DFT results

The reaction Mo(CO)6 → Mo(CO)5* + CO* at a full inhibitor layer of acetylacetone (enol) (bound by Hacac → C5H7O2* + ½ H2; 3.4 per nm²), less one molecule per cell, on bare (100) face of TiN (at a gas pressure of 10 Pa, in a 1.78 nm² simulation cell) was studied in transition-state theory on rev-vdW-DF2//r2SCAN+rVV10 (remark: not checked against measurements; the product can fall back, so it assumes a further step that takes 1 s; the top may be a constrained point on the way into the layer; with estimated vibrations), where its log10 of the net rate per site in s⁻¹, ignoring competing reactions (150 °C) equals -18.5, its log10 of the net rate per site in s⁻¹, ignoring competing reactions (250 °C) equals -18.0 and its log10 of the net rate per site in s⁻¹, ignoring competing reactions (350 °C) equals -17.6. HfCl4 adsorbed on a full inhibitor layer of bis(dimethylamino)dimethylsilane (bound by SiMe2(NMe2)2 + H* → SiC4H12N* + C2H7N; 2.1 per nm²) on a-SiO2 with a surface OH coverage of 4.1 per nm² (at a gas pressure of 10 Pa, in a 1.45 nm² simulation cell) was studied in transition-state theory on ωB97M-V//r2SCAN+rVV10 (remark: not checked against measurements; one patch of a glass that a learned potential made; the slab has a lower form; with estimated vibrations), where its log10 of the equilibrium fractional coverage by the intact molecule, ignoring reactions (250 °C) equals -0.7. Within r2SCAN+rVV10, the reaction O-H* + HfCl4 → O-HfCl3* + HCl at a full inhibitor layer of butyl(dimethylamino)dimethylsilane (bound by SiMe2(nBu)(NMe2) + H* → SiC6H15* + C2H7N; 2.5 per nm²) on amorphous HfO2 with 6.7 OH per nm² (1.19 nm² cell) (remark: one patch of a glass that a learned potential made) is found to have a reacting H-Cl distance at the transition state of 1.35 Å, a reacting Hf-O distance at the transition state of 1.96 Å, a reacting O-H distance at the transition state of 1.62 Å and a reacting Hf-Cl distance at the transition state of 3.33 Å. Within optB88-vdW//r2SCAN+rVV10, the reaction Ru(EtCp)2 → Ru(EtCp)* + EtCp* (Ru(EtCp)2 = bis(ethylcyclopentadienyl)ruthenium) on 0.50 ML O/W(110) in the (2×1) phase (3-fold hollow sites) (lateral cell area: 1.13 nm²) (remark: r2SCAN+rVV10 missed its lab check on barriers; the saddle covers only part of the step) is found to have an activation barrier (from the adsorbed state) of 1.24 eV and a transition-state energy (relative to the separated reactants) of 0.17 eV. Within transition-state theory on r2SCAN+rVV10, tricarbonyl(trimethylenemethane)ruthenium adsorbed on a full inhibitor layer of aniline (bound by aniline → C6H6N* + ½ H2; 3.9 per nm²) on 0.50 ML O/Mo(110) in the (2×1) phase (3-fold hollow sites) (at a gas pressure of 10 Pa, in a 1.82 nm² simulation cell) (remark: not checked against measurements; with estimated vibrations) is found to have a log10 of the equilibrium fractional coverage by the intact molecule, ignoring reactions (250 °C) of -10.0. Within transition-state theory on rev-vdW-DF2//r2SCAN+rVV10, tricarbonyl(trimethylenemethane)ruthenium adsorbed on a full inhibitor layer of (dimethylamino)trimethylsilane (bound by SiMe3(NMe2) → SiC5H14N* + ½ H2; 1.9 per nm²), less one molecule per cell, on bare Ir(111) (1.59 nm² cell) (remark: not checked against measurements; with estimated vibrations) is found to have a Arrhenius activation energy of molecular desorption (250 °C) of 0.97 eV, a log10 of the rate constant of molecular desorption in s⁻¹ (150 °C) of 7.3, a log10 of the rate constant of molecular desorption in s⁻¹ (250 °C) of 9.5 and a log10 of the rate constant of molecular desorption in s⁻¹ (350 °C) of 11.0. Within transition-state theory on rev-vdW-DF2//r2SCAN+rVV10, the reaction MoCl5 → MoCl4* + Cl* at a full inhibitor layer of (dimethylamino)trimethylsilane (bound by SiMe3(NMe2) → SiC5H14N* + ½ H2; 2.0 per nm²) on bare Cu(100) slab (at a gas pressure of 10 Pa, in a 1.01 nm² simulation cell) (remark: not checked against measurements; an unconfirmed saddle; the adsorbed precursor is ionized, so this holds only at about one per cell; with estimated vibrations) is found to have a log10 of the rate constant of the reaction from the adsorbed state in s⁻¹ (400 °C) of 12.4. The reaction Ru(tmm)(CO)3 → Ru(tmm)(CO)2* + CO* (Ru(tmm)(CO)3 = tricarbonyl(trimethylenemethane)ruthenium) at a full inhibitor layer of diethyl disulfide (bound by Et2S2 → 2 C2H5S*; 2.5 per nm²) on bare Ru(0001) slab (lateral cell area: 1.57 nm²) was studied in rev-vdW-DF2//r2SCAN+rVV10 (remark: not checked against measurements; the inhibitors move aside, over an unknown barrier), where its reaction energy (from the separated reactants to the adsorbed products) equals -0.74 eV. Within transition-state theory on HSE06-D3(BJ)//r2SCAN+rVV10, the reaction O-[C5H10F3Si]* + MoCl5 → O-MoCl4* + [C5H10F3Si]Cl at a full inhibitor layer of (dimethylamino)dimethyl(3,3,3-trifluoropropyl)silane (bound by SiMe2(C2H4CF3)(NMe2) + H* → SiC5H10F3* + C2H7N; 1.8 per nm²) on amorphous Al2O3 with 7.2 OH per nm² (1.11 nm² cell, gas at 10 Pa) (remark: not checked against measurements; a higher saddle may lie on the way; an unconfirmed saddle; one patch of a glass that a learned potential made; other bonds change too; the slab has a lower form; with estimated vibrations) is found to have a log10 of the rate constant of the reaction from the adsorbed state in s⁻¹ (400 °C) of 3.6. The reaction C4H10O3P* + H2O → BuPO3H2 + OH* at a full inhibitor layer of butylphosphonic acid (bound by BuPO3H2 + OH* → PC4H10O3* + H2O; 3.4 per nm²) on a-MoO3 with 4.1 OH/nm² (Mo native oxide model) (at a gas pressure of 10 Pa, in a 1.46 nm² simulation cell) was studied in transition-state theory on rev-vdW-DF2//r2SCAN+rVV10 (remark: r2SCAN+rVV10 missed its lab check on layers' densities and losses; from a constrained structure, not a true saddle; one patch of a glass that a learned potential made; with estimated vibrations), where its log10 of the net rate per site in s⁻¹, ignoring competing reactions (150 °C) equals -8.3, its log10 of the net rate per site in s⁻¹, ignoring competing reactions (250 °C) equals -6.1, its log10 of the net rate per site in s⁻¹, ignoring competing reactions (350 °C) equals -4.6 and its log10 of the net rate per site in s⁻¹, ignoring competing reactions (450 °C) equals -3.5.